When Ba3Si6N4O9 [P3, no. 143] ((0001) plane strained biaxially by -3%) is calculated with PBEsol, the strain normal to the (0001) plane is 2.949 %.

We ran SevenNet-0 (machine-learned potential) on Cu3Mn [Cmmm, no. 65] (-0.75% [010] uniaxial strain) (remark: not the ground state) and found that its volume is 12.4 Å³ per atom.

We ran PBE on AlFe2BiO6 [R3, no. 146] ((0001) plane strained biaxially by -3%) and found that its lattice constant a is 5.097 Å, its lattice constant c is 14.64 Å, its density is 6.710 g/cm³, its mean distance to the nearest neighbour is 1.957 Å, its shortest distance from Al to its first shell of neighbours is 1.931 Å and its longest distance from Al to its first shell of neighbours is 1.932 Å.

We ran PBE+D3(BJ) on HfWS3Se [P3m1, no. 156] and found that its volume is 19.8 Å³ per atom.

When MoWNb [Fmm2, no. 42] ((001) plane strained biaxially by +3.6%) is calculated with PET-OMat-S (machine-learned potential), the energy relative to the unstrained cell is 41.15 meV/atom and the mean in-plane stress, positive in tension is 10.60 GPa.

When InScO3 [R32, no. 155] (+0.8% [11-20] uniaxial strain) is calculated with PBEsol, the energy relative to the unstrained cell is 0.437 meV/atom and the uniaxial stress, positive in tension is 1.563 GPa.

We ran PBE+D3(BJ) on ordered ZnS0.75Se0.25 [P3m1, no. 156] and found that its hole mass (harmonic mean over directions) is 0.411 m_e.

When vanadyl molybdate [I4mm, no. 107] is calculated with MS2, the density of states within about 0.2 eV of the Fermi level is 0.300 states/eV per atom.

We ran PBE+U on Mn3SO6 [R3, no. 146] and found that its energy of formation is -1.69 eV per atom.

We ran PBE on Ti2CaSr2O7 [I4mm, no. 107] and found that its lattice constant a is 3.921 Å, its lattice constant c is 20.15 Å, its density is 4.535 g/cm³, its mean distance to the nearest neighbour is 2.096 Å, its shortest distance from Ca to its first shell of neighbours is 2.372 Å and its longest distance from Ca to its first shell of neighbours is 2.782 Å.

We ran rVV10 on WS2 [P63/mmc] (on the lattice of WSe2) and found that its mean distance to the nearest neighbour is 2.476 Å and its mean distance from the S site to its 3 nearest neighbours is 2.476 Å.

When SnAl2BaO6 [I-42m, no. 121] is calculated with r2SCAN, the calculated band gap is 1.38 eV.